First-principles data

## Ga2SnO4 (space group Ama2)
r2SCAN results
spontaneous polarization: 102 μC cm⁻²
ferroelectric switching barrier (upper bound): 180 meV atom⁻¹
polar double-well depth (upper bound): 180 meV atom⁻¹
upper bound on the ideal switching field: 57.7 MV/cm
energy of the nonpolar reference structure relative to the polar phase: 180 meV atom⁻¹

## wurtzite ZnS
r2SCAN results
spontaneous polarization: 63.6 μC cm⁻²
ferroelectric switching barrier (upper bound): 174 meV atom⁻¹
polar double-well depth (upper bound): 174 meV atom⁻¹
upper bound on the ideal switching field: 36.0 MV/cm
energy of the nonpolar reference structure relative to the polar phase: 174 meV atom⁻¹

## Mg2GaVN4 (space group Pmn21)
r2SCAN results
spontaneous polarization: 125 μC cm⁻²
ferroelectric switching barrier (upper bound): 135 meV atom⁻¹
polar double-well depth (upper bound): 135 meV atom⁻¹
upper bound on the ideal switching field: 29.7 MV/cm
energy of the nonpolar reference structure relative to the polar phase: 135 meV atom⁻¹

## Pb5ZrTi4O15 (space group Cmm2)
r2SCAN results
spontaneous polarization: 104 μC cm⁻²
ferroelectric switching barrier (upper bound): 36.6 meV atom⁻¹
polar double-well depth (upper bound): 36.6 meV atom⁻¹
upper bound on the ideal switching field: 6.4 MV/cm
energy of the nonpolar reference structure relative to the polar phase: 36.6 meV atom⁻¹
experimental value: PbZr0.2Ti0.8O3 (alloy, P4mm): spontaneous polarisation = 105 μC/cm² (along c, remanent polarisation, strained epitaxial film on SrRuO3/SrTiO3(001))

## NH4LiBeF4 (space group Pna21)
r2SCAN results
spontaneous polarization: 2.8 μC cm⁻²
ferroelectric switching barrier (upper bound): 23.3 meV atom⁻¹
polar double-well depth (upper bound): 23.3 meV atom⁻¹
upper bound on the ideal switching field: 370 MV/cm
energy of the nonpolar reference structure relative to the polar phase: 23.3 meV atom⁻¹

## BiGaO3 (space group Cm)
r2SCAN results
spontaneous polarization: 153 μC cm⁻²
ferroelectric switching barrier (upper bound): 190 meV atom⁻¹
polar double-well depth (upper bound): 190 meV atom⁻¹
upper bound on the ideal switching field: 30.7 MV/cm
energy of the nonpolar reference structure relative to the polar phase: 190 meV atom⁻¹

## LiNbO3-type ZnGeO3 (space group R3c)
r2SCAN results
spontaneous polarization: 52.4 μC cm⁻²
ferroelectric switching barrier (upper bound): 13.5 meV atom⁻¹
polar double-well depth (upper bound): 13.5 meV atom⁻¹
upper bound on the ideal switching field: 6.7 MV/cm
energy of the nonpolar reference structure relative to the polar phase: 13.5 meV atom⁻¹

## AgIn2SbO6 (space group R3)
r2SCAN results
spontaneous polarization: 92.4 μC cm⁻²
ferroelectric switching barrier (upper bound): 197 meV atom⁻¹
polar double-well depth (upper bound): 64.9 meV atom⁻¹
upper bound on the ideal switching field: 101 MV/cm
energy of the nonpolar reference structure relative to the polar phase: 64.9 meV atom⁻¹

## Sr3GeO5 (space group I4cm)
r2SCAN results
spontaneous polarization: 7.3 μC cm⁻²
ferroelectric switching barrier (upper bound): 0.3 meV atom⁻¹
polar double-well depth (upper bound): 0.3 meV atom⁻¹
upper bound on the ideal switching field: 0.7 MV/cm
energy of the nonpolar reference structure relative to the polar phase: 0.3 meV atom⁻¹

## BiTaO4 (space group Pnc2)
r2SCAN results
spontaneous polarization: 7.6 μC cm⁻²
ferroelectric switching barrier (upper bound): 20.9 meV atom⁻¹
polar double-well depth (upper bound): 20.9 meV atom⁻¹
energy of the nonpolar reference structure relative to the polar phase: 20.9 meV atom⁻¹

## Bi3(O2)(PO4)3 (space group C2)
r2SCAN results
spontaneous polarization: 0.9 μC cm⁻²
ferroelectric switching barrier (upper bound): 17.9 meV atom⁻¹
polar double-well depth (upper bound): 17.9 meV atom⁻¹
energy of the nonpolar reference structure relative to the polar phase: 17.9 meV atom⁻¹

## AgBiOS (space group Pcca)
r2SCAN results
spontaneous polarization: 0.0 μC cm⁻²

## Cd2P3Cl (space group C2/c)
r2SCAN results
spontaneous polarization: 0.0 μC cm⁻²

## SrCaMgAsP (space group Cmc21)
r2SCAN+rVV10 results
spontaneous polarization: 20.9 μC cm⁻²
ferroelectric switching barrier (upper bound): 59.8 meV atom⁻¹
polar double-well depth (upper bound): 59.8 meV atom⁻¹
upper bound on the ideal switching field: 29.5 MV/cm
energy of the nonpolar reference structure relative to the polar phase: 59.8 meV atom⁻¹

## Rb2BeF4 (space group Pnma)
r2SCAN results
spontaneous polarization: 0.0 μC cm⁻²

## SrZrO3 (space group P4mm)
r2SCAN results
spontaneous polarization: 30.0 μC cm⁻²
ferroelectric switching barrier (upper bound): 2.2 meV atom⁻¹
polar double-well depth (upper bound): 2.2 meV atom⁻¹
upper bound on the ideal switching field: 1.3 MV/cm
energy of the nonpolar reference structure relative to the polar phase: 2.2 meV atom⁻¹

## AgZn2WO6 (space group P1)
r2SCAN results
spontaneous polarization: 44.1 μC cm⁻²
ferroelectric switching barrier (upper bound): 8.1 meV atom⁻¹
polar double-well depth (upper bound): -1.7 meV atom⁻¹
upper bound on the ideal switching field: 7.9 MV/cm
energy of the nonpolar reference structure relative to the polar phase: -1.7 meV atom⁻¹

## CuNbO3 (space group P21/c)
r2SCAN results
spontaneous polarization: 0.0 μC cm⁻²

## HgBeTe2 (space group Pmc21)
r2SCAN+rVV10 results
spontaneous polarization: 53.0 μC cm⁻²
ferroelectric switching barrier (upper bound): 239 meV atom⁻¹
polar double-well depth (upper bound): 239 meV atom⁻¹
upper bound on the ideal switching field: 35.8 MV/cm
energy of the nonpolar reference structure relative to the polar phase: 239 meV atom⁻¹

## GeO (space group Pmn21)
r2SCAN+rVV10 results
spontaneous polarization: 75.0 μC cm⁻²
ferroelectric switching barrier (upper bound): 73.8 meV atom⁻¹
polar double-well depth (upper bound): 73.8 meV atom⁻¹
energy of the nonpolar reference structure relative to the polar phase: 73.8 meV atom⁻¹

## C6H3KN2O4 (space group Cc)
r2SCAN+rVV10 results
spontaneous polarization: 0.6 μC cm⁻²
ferroelectric switching barrier (upper bound): 0.0 meV atom⁻¹
polar double-well depth (upper bound): 0.0 meV atom⁻¹
energy of the nonpolar reference structure relative to the polar phase: 0.0 meV atom⁻¹

## Ag3GeF7 (space group Cm)
r2SCAN results
spontaneous polarization: 8.8 μC cm⁻²
ferroelectric switching barrier (upper bound): 21.8 meV atom⁻¹
polar double-well depth (upper bound): 21.8 meV atom⁻¹
upper bound on the ideal switching field: 95.6 MV/cm
energy of the nonpolar reference structure relative to the polar phase: 21.8 meV atom⁻¹

## SrCaMgSbAs (space group Cmc21)
r2SCAN+rVV10 results
spontaneous polarization: 22.2 μC cm⁻²
ferroelectric switching barrier (upper bound): 54.0 meV atom⁻¹
polar double-well depth (upper bound): 54.0 meV atom⁻¹
upper bound on the ideal switching field: 22.2 MV/cm
energy of the nonpolar reference structure relative to the polar phase: 54.0 meV atom⁻¹

## WSe2 (space group P63mc)
r2SCAN+rVV10 results
spontaneous polarization: 0.0 μC cm⁻²
ferroelectric switching barrier (upper bound): 2.6 meV atom⁻¹
polar double-well depth (upper bound): 2.6 meV atom⁻¹
energy of the nonpolar reference structure relative to the polar phase: 2.6 meV atom⁻¹

## MgZnO2 (space group Pna21)
r2SCAN results
spontaneous polarization: 80.8 μC cm⁻²
ferroelectric switching barrier (upper bound): 27.7 meV atom⁻¹
polar double-well depth (upper bound): 9.2 meV atom⁻¹
upper bound on the ideal switching field: 17.7 MV/cm
energy of the nonpolar reference structure relative to the polar phase: 9.2 meV atom⁻¹

## La2MgZnSe5 (space group Cmc21)
r2SCAN results
spontaneous polarization: 29.8 μC cm⁻²
ferroelectric switching barrier (upper bound): 62.1 meV atom⁻¹
polar double-well depth (upper bound): 62.1 meV atom⁻¹
upper bound on the ideal switching field: 38.2 MV/cm
energy of the nonpolar reference structure relative to the polar phase: 62.1 meV atom⁻¹

## MgCdSe2 (space group P3m1)
r2SCAN+rVV10 results
spontaneous polarization: 49.9 μC cm⁻²
ferroelectric switching barrier (upper bound): 78.1 meV atom⁻¹
polar double-well depth (upper bound): 78.1 meV atom⁻¹
upper bound on the ideal switching field: 25.1 MV/cm
energy of the nonpolar reference structure relative to the polar phase: 78.1 meV atom⁻¹

## h-YMnO3 (space group P63cm)
r2SCAN+U results
spontaneous polarization: 6.9 μC cm⁻²
ferroelectric switching barrier (upper bound): 22.2 meV atom⁻¹
experimental value: spontaneous polarisation = 6 μC/cm² (hexagonal, approximate)

## Zn2ScSbO6 (space group R3)
r2SCAN results
spontaneous polarization: 51.8 μC cm⁻²
ferroelectric switching barrier (upper bound): 13.3 meV atom⁻¹
polar double-well depth (upper bound): 13.3 meV atom⁻¹
upper bound on the ideal switching field: 5.8 MV/cm
energy of the nonpolar reference structure relative to the polar phase: 13.3 meV atom⁻¹

## Ba3Gd4O9 (space group R3)
r2SCAN results
spontaneous polarization: 4.1 μC cm⁻²
ferroelectric switching barrier (upper bound): 0.0 meV atom⁻¹
polar double-well depth (upper bound): 0.0 meV atom⁻¹
energy of the nonpolar reference structure relative to the polar phase: 0.0 meV atom⁻¹

## Ca2ScAlS5 (space group Cmc21)
r2SCAN results
spontaneous polarization: 38.2 μC cm⁻²
ferroelectric switching barrier (upper bound): 171 meV atom⁻¹
polar double-well depth (upper bound): 159 meV atom⁻¹
upper bound on the ideal switching field: 87.3 MV/cm
energy of the nonpolar reference structure relative to the polar phase: 159 meV atom⁻¹

## Cs4Sb2O5 (space group Cm)
r2SCAN+rVV10 results
spontaneous polarization: 4.3 μC cm⁻²
ferroelectric switching barrier (upper bound): 3.7 meV atom⁻¹
polar double-well depth (upper bound): 3.7 meV atom⁻¹
upper bound on the ideal switching field: 8.0 MV/cm
energy of the nonpolar reference structure relative to the polar phase: 3.7 meV atom⁻¹